formula & space group & case & method & result \\
\hline
Gd$_{3}$NiAlS$_{7}$ (gadolinium nickel aluminum sulfide) & #173 & - & r2SCAN and HSE06 & largest shear thickness coupling k2 3.5 %; largest clamped film e31f 0.44 C/m²; largest harvesting figure 1.5 GPa \\
ZrNi$_{2}$Al$_{5}$ intermetallic & #139 & - & DFT (r2SCAN) & phonon energy below which half of the resistivity at 77 K lies 18 meV \\
Ba$_{3}$AgSbO$_{6}$ & #167 & at 300 K & DFT (r2SCAN) & median free path (heat carriers) 16 nm; median speed (heat carriers) 2.0 km/s; median lifetime (heat carriers) 7.4 ps \\
K2TiF5 & Pnma & - & r2SCAN+U & mean on site force constant (K) 39 N/m; mean on site force constant (Ti) 377 N/m; mean on site force constant (F) 99 N/m \\
monoclinic indium orthovanadate & #12 & electrons & HSE06 with spin–orbit coupling & highest power factor over relaxation time (300 K) 9.2 ×10¹⁰ W/(m K² s); highest power factor over relaxation time (600 K) 12 ×10¹⁰ W/(m K² s); highest power factor over relaxation time (900 K) 12 ×10¹⁰ W/(m K² s) \\
silver yttrium double molybdate & #12 & electrons & r2SCAN with spin–orbit coupling & Seebeck coefficient at 600 K (doping 1e+18 per cm³) -745 μV/K; Seebeck coefficient at 600 K (doping 1e+19 per cm³) -547 μV/K; Seebeck coefficient at 600 K (doping 1e+20 per cm³) -350 μV/K; Seebeck coefficient at 600 K (doping 1e+21 per cm³) -159 μV/K \\
gallium orthoniobate & #12 & at 300 K & DFT (r2SCAN) & median free path (heat carriers) 47 nm; median speed (heat carriers) 3.3 km/s; median lifetime (heat carriers) 12 ps \\
Al$_{3}$AsTe$_{3}$ & #8 & at 300 K & r2SCAN+rVV10 & median speed (heat carriers along the best direction) 1.4 km/s; median lifetime (heat carriers along the best direction) 24 ps \\